First-principles data

- GeSiTi$_{2}$ in Pmmm, -2% uniaxial strain along [001]: MACE-MPA-0 (machine-learned potential) mean atomic volume 15.3 Å^3/atom
- TiCoNiSi6 in P3m1: AM05 mean atomic volume 13.9 Å^3/atom